Compound & Space group & Case & Method & Remark & Result \\
\hline
AgTiTe2 & Cm & - & PBEsol+DMFT & - & largest persistent d-electron local moment in the paramagnet 0.509 Bohr magnetons; max. d-shell μ_inst 1.649 Bohr magnetons; quasiparticle mass enhancement 1.481 \\
VHf2SeS5 & Cm & at 1 GPa & PBEsol+DMFT & - & largest persistent d-electron local moment in the paramagnet 1.111 Bohr magnetons; max. d-shell μ_inst 1.957 Bohr magnetons; quasiparticle mass enhancement 2.002 \\
Li4MnTe4 & I-42m & - & PBEsol+DMFT & - & largest persistent d-electron local moment in the paramagnet 3.476 Bohr magnetons; max. d-shell μ_inst 3.679 Bohr magnetons \\
Mn3Sn & P6_3/mmc & - & PBEsol+DMFT & - & largest persistent d-electron local moment in the paramagnet 2.043 Bohr magnetons; max. d-shell μ_inst 2.700 Bohr magnetons \\
MnFe4 & C2/m & - & PBEsol+DMFT & - & largest persistent d-electron local moment in the paramagnet 1.803 Bohr magnetons; max. d-shell μ_inst 2.616 Bohr magnetons \\
full-Heusler Co2MnGa & - & ε = -2.4% along [110], all other strain components zero & PBEsol+DMFT & - & largest persistent d-electron local moment in the paramagnet 3.164 Bohr magnetons; max. d-shell μ_inst 3.400 Bohr magnetons \\
Pb2RuTaO6 & P4/mmm & at 15 GPa & PBEsol+DMFT & - & largest persistent d-electron local moment in the paramagnet 0.481 Bohr magnetons; max. d-shell μ_inst 1.342 Bohr magnetons; quasiparticle mass enhancement 1.699 \\
LuFeC2 & P4/nmm & - & PBEsol+DMFT & - & largest persistent d-electron local moment in the paramagnet 1.034 Bohr magnetons; max. d-shell μ_inst 2.000 Bohr magnetons; quasiparticle mass enhancement 2.275 \\
BaCaRuInO6 & F-43m & - & PBEsol+DMFT & not the ground state & largest persistent d-electron local moment in the paramagnet 2.361 Bohr magnetons; max. d-shell μ_inst 2.675 Bohr magnetons \\
HfVO4 & C2/m & biaxially strained by +1.6% in the (001) plane & PBEsol+DMFT & - & largest persistent d-electron local moment in the paramagnet 1.012 Bohr magnetons; max. d-shell μ_inst 1.571 Bohr magnetons \\
Mo2As3 & C2/m & ε_[001] = -2%, uniaxial & PBEsol+DMFT & - & largest persistent d-electron local moment in the paramagnet 0.129 Bohr magnetons; max. d-shell μ_inst 1.758 Bohr magnetons; quasiparticle mass enhancement 1.102 \\
Zr2PdSi2 & Immm & - & PBEsol+DMFT & - & largest persistent d-electron local moment in the paramagnet 0.023 Bohr magnetons; max. d-shell μ_inst 0.794 Bohr magnetons; quasiparticle mass enhancement 1.005 \\